Calculated properties

According to r2SCAN, ZrTa2N (space group P4/nmm) has a rigidity modulus of 81 GPa and an E of 216 GPa.
According to r2SCAN, Ti5Sn (space group Cmmm) has a rigidity modulus of 59 GPa and an E of 151 GPa.
According to r2SCAN, Mg7Pt2Au2 (space group Imm2) has a rigidity modulus of 30 GPa and an E of 80 GPa.
At the r2SCAN level, ZrTi2Bi (space group Cmcm) shows a rigidity modulus of 36 GPa and an E of 96 GPa.